First-principles data

Within PBEsol, randomly placed interstitial N atoms in cubic intermetallic NiAl [No. 221] (11.8 defects per 100 lattice sites) is found to have a typical distance from N to the nearest N of 3.08 Å, a typical distance from N to the nearest Al of 1.91 Å, a typical distance from N to the nearest Ni of 1.90 Å, a typical distance from Al to the nearest Al of 2.77 Å, a typical distance from Al to the nearest Ni of 2.38 Å and a typical distance from Ni to the nearest Ni of 2.57 Å.
Randomly placed interstitial N atoms in orthorhombic TiSi2 (titanium silicide) [No. 70] (11.9 defects per 100 lattice sites) was studied in PBEsol (remark: a cell changed shape, which a film might not allow), where its typical distance from N to the nearest N equals 2.85 Å, its typical distance from N to the nearest Ti equals 2.00 Å, its typical distance from N to the nearest Si equals 1.75 Å, its typical distance from Ti to the nearest Ti equals 3.17 Å, its typical distance from Ti to the nearest Si equals 2.52 Å and its typical distance from Si to the nearest Si equals 2.49 Å.
Within PBEsol, amorphous-phase Ti54B36N10 (melt-quench model) (remark: some light atoms bonded to each other; a learned potential made the glass) is found to have a typical distance from N to the nearest N of 2.94 Å, a typical distance from N to the nearest B of 2.90 Å, a typical distance from N to the nearest Ti of 1.99 Å, a typical distance from B to the nearest B of 1.73 Å, a typical distance from B to the nearest Ti of 2.24 Å and a typical distance from Ti to the nearest Ti of 2.68 Å.
Within PBEsol, randomly placed interstitial N atoms in hexagonal Co [No. 194] (6.2 defects per 100 lattice sites, initialized ferromagnetically) is found to have a typical distance from N to the nearest N of 3.35 Å, a typical distance from N to the nearest Co of 1.81 Å and a typical distance from Co to the nearest Co of 2.40 Å.
amorphous-phase W60N15O25 (melt-quench model) was studied in PBEsol (remark: its elements have begun to separate, so it may depend on the cell's size; a learned potential made the glass), where its typical distance from N to the nearest N equals 2.91 Å, its typical distance from N to the nearest O equals 2.62 Å, its typical distance from N to the nearest W equals 1.99 Å, its typical distance from O to the nearest O equals 2.52 Å, its typical distance from O to the nearest W equals 1.97 Å and its typical distance from W to the nearest W equals 2.62 Å.
Within PBEsol, randomly placed interstitial N atoms in cubic Ta [No. 229] (12.0 defects per 100 lattice sites) is found to have a typical distance from N to the nearest N of 3.69 Å, a typical distance from N to the nearest Ta of 2.01 Å and a typical distance from Ta to the nearest Ta of 2.76 Å.